## BaPt8HgSi8 (space group P1, No. 1)
r²SCAN results
bulk elastic modulus: 139 GPa

## Ba5Bi2Te2 (space group R3, No. 146)
r²SCAN+rVV10 results
modulus of rigidity (G): 16 GPa
Young's modulus E: 41 GPa

## PdThSe2 (space group P2_1/c, No. 14), neutral Se monovacancy (VSe), Se-rich conditions
r²SCAN results
defect formation energy: 1.9 eV

## TiAl (space group C2/m)
r²SCAN results
calculated band gap: 0.0 eV
observed: TiAl (phase not stated): band gap = 0 eV (metallic, no gap)

## SiO2 (space group P212121), (010) surface
r²SCAN results
surface formation energy: 2.0 J m⁻²
observed: SiO2 (amorphous): mean surface energy = 0.26 J/m² (siloxane (Si-O-Si) surface)

## 18H-carborundum (space group P3m1, No. 156)
HSE06+D3 results
net magnetic moment μ: 0.0 Bohr magnetons per atom

## Ca2Pb3V3O12F (space group P6_3/m, No. 176), non-spin-polarized
r²SCAN results
modulus of rigidity (G): 28.1 GPa
Young's modulus E: 73.9 GPa

## Ca2Rh3Ir3B4 (space group P2/m, No. 10)
r²SCAN results
density: 10.63 g/cm^3
formation energy ΔEcp relative to the most competing phases: 11 meV per atom
cohesive energy: 6.21 eV/atom
total DOS at the Fermi energy: 0.17 per eV per atom

## TaNi2Ru (space group Cmcm, No. 63), (1 1 0) face
r²SCAN results
surface formation energy: 2.7 J m⁻²

## PbBiO2(NO3) (space group C222_1, No. 20)
HSE results
net magnetic moment μ: 0.0 Bohr magnetons per atom

## LaCoGe3 (space group I4mm, No. 107)
r²SCAN results
net magnetic moment μ: 0.0 Bohr magnetons per atom

## ScSb5O14 (space group P2_1, No. 4)
r²SCAN results
density: 6.28 g/cm^3
formation energy ΔEcp relative to the most competing phases: 2 meV per atom
cohesive energy: 4.58 eV/atom

## LuNiSi2 (space group Cmcm, No. 63)
r²SCAN results
ΔHf: -0.8 eV/atom

## Li7Nb9O18 (space group P-62m)
r²SCAN results
ΔHf: -2.6 eV/atom

## BiCuSe2 (space group P-3m1)
r²SCAN+rVV10 results
ΔHf: -0.3 eV/atom
observed: BiCuSe2 (phase not stated): formation enthalpy = -105.9 kJ/mol (298 K, EMF)

## LaCu3Rh4O12 (space group Im-3)
r²SCAN results
calculated minimum direct band gap: 0.10 eV